First-principles data

With DFT-r2SCAN, we obtain for CaCoGa5 (P4/mmm) a V/N of 17.1 A^3/atom.
Calculations on LaClF2 (Cmcm) with DFT-r2SCAN yield a V/N of 18.6 A^3/atom.
With DFT-r2SCAN, we obtain for K2Be5H12 (C2) a magnetic moment of 0.00 Bohr magnetons per atom.
With DFT-r2SCAN, we obtain for thorite (ThSiO4) a computed direct gap Eg^dir of 5.68 eV.
With DD-r²SCANH with spin-orbit coupling, we obtain for RbBBrF3 (C2/m) a difference between the lowest direct and fundamental band gaps (E_dir − Eg) in DD-r2SCANH of 0.00 eV.
With PBE+U, we obtain for Mg3CoO4 (Pm-3m) a highest magnetic moment on any atom of 2.51 Bohr magnetons, a μ_0M_s of 0.00 T and a ferromagnetic stabilization energy relative to the lowest competing magnetic order of -107 meV per magnetic atom.
Calculations on BaRh3Pb2 (P6mm) with DFT-r2SCAN yield a volumetric mass density of 10.68 g cm⁻³, a signed distance to the hull of all other phases (positive above) of 38 meV atom⁻¹, an E_coh of 4.31 eV atom⁻¹ and a D(EF) of 0.44 per eV per atom.
Calculations on Y3Ni2RhGa3 (P-62m) (nonmagnetic calculation) with DFT-r2SCAN yield a ΔHf of -0.70 eV atom⁻¹.
Calculations on K3TiCl6 (P21/c) with r²SCAN+U+rVV10 yield a ΔHf of -2.16 eV atom⁻¹.
With DFT-HSE06, we obtain for TlPaSe3 (Pnma) a computed direct gap Eg^dir of 1.76 eV.
With PBE0, we obtain for TlLu(CO3)2 (P21/m) a ΔHf of -1.98 eV atom⁻¹.
Calculations on Rb2CuAuI6 (C2/m) with DFT-HSE06 yield a computed direct gap Eg^dir of 1.10 eV.
Calculations on K3Fe4(PO4)4 (P1) with DFT-r2SCAN yield a ΔHf of -2.16 eV atom⁻¹.
Calculations on GdAlWO6 (Pna21) with r²SCAN+U yield a volumetric mass density of 7.64 g cm⁻³ and a signed distance to the hull of all other phases (positive above) of -17 meV atom⁻¹.
Calculations on V5C4P (P-6m2) with DFT-PBE yield a shear modulus of 144 GPa and a tensile modulus of 365 GPa.
With r²SCAN+rVV10, we obtain for C7Cl5F3 (Cm) a magnetic moment of 0.00 Bohr magnetons per atom.
Calculations on Na3Cr3Ti2O10 (Cm) with DFT-r2SCAN yield a ΔHf of -2.64 eV atom⁻¹.
Calculations on FeRuO4 (P21/c) with r²SCAN+U yield a bulk modulus K of 212 GPa.
Calculations on Mn2TaAl (Fm-3m) with DFT-r2SCAN yield a volumetric mass density of 9.10 g cm⁻³, a signed distance to the hull of all other phases (positive above) of 24 meV atom⁻¹, an E_coh of 4.72 eV atom⁻¹ and a D(EF) of 0.55 per eV per atom.
Calculations on Gd3NCl6 (C2/m) with r²SCAN+rVV10 (remark: the magnetic order is undecided) yield a highest magnetic moment on any atom of 6.87 Bohr magnetons, a μ_0M_s of 0.34 T and a ferromagnetic stabilization energy relative to the lowest competing magnetic order of -1 meV per magnetic atom.
Calculations on Gd2CCl (R-3m) with DFT-r2SCAN yield a highest magnetic moment on any atom of 7.02 Bohr magnetons, a μ_0M_s of 2.10 T, a magnitude of the spin polarization at the Fermi level of 15 % and a ferromagnetic stabilization energy relative to the lowest competing magnetic order of 2 meV per magnetic atom.
In the lab, KCaF3 (Pnma) shows a band gap of 10.86 eV. Calculations on KCaF3 (R3c) with DFT-HSE06 yield a computed direct gap Eg^dir of 8.90 eV.
Calculations on Co(OH)3 (R3c) with r²SCAN+U+rVV10 yield a V/N of 6.4 A^3/atom.
Calculations on NaGeNbO5 (C2/c) with DFT-r2SCAN yield a bulk modulus K of 87 GPa.
As measured, SrRuO3 (orthorhombic, Pnma) has a saturation magnetisation of 0.25 T (0 K). As measured, SrRuO3 (perovskite, Pnma) has an ordered moment of 1.4 μB (for Ru, neutron diffraction). With DFT-r2SCAN, we obtain for cubic SrRuO3 a highest magnetic moment on any atom of 1.17 Bohr magnetons, a μ_0M_s of 0.40 T, a magnitude of the spin polarization at the Fermi level of 66 % and a ferromagnetic stabilization energy relative to the lowest competing magnetic order of 18 meV per magnetic atom.
Calculations on VNS4 (P-1) with r²SCAN+rVV10 yield a highest magnetic moment on any atom of 1.01 Bohr magnetons, a μ_0M_s of 0.00 T and a ferromagnetic stabilization energy relative to the lowest competing magnetic order of -147 meV per magnetic atom.
Calculations on CCl4 (Cmcm) with r²SCAN+D4 yield a ΔHf of -0.29 eV atom⁻¹.
Calculations on CuScW2O8 (P-1) with DFT-r2SCAN yield a V/N of 11.9 A^3/atom.
Calculations on BaCdZn (P63/mmc) with DFT-r2SCAN yield a volumetric mass density of 5.62 g cm⁻³, a signed distance to the hull of all other phases (positive above) of 51 meV atom⁻¹, an E_coh of 1.79 eV atom⁻¹ and a D(EF) of 0.74 per eV per atom.
Calculations on C6H4O4S2 (P1) with r²SCAN+D4 yield a magnitude of the lattice energy of 137.8 kJ mol⁻¹.
With r²SCAN+rVV10, we obtain for ScOCl (Pmmn) a volumetric mass density of 2.90 g cm⁻³ and an E_coh of 6.12 eV atom⁻¹.
Calculations on Na4HgTl (Fmmm) with DFT-r2SCAN yield a volumetric mass density of 4.80 g cm⁻³, a signed distance to the hull of all other phases (positive above) of 30 meV atom⁻¹, an E_coh of 1.28 eV atom⁻¹ and a D(EF) of 0.43 per eV per atom.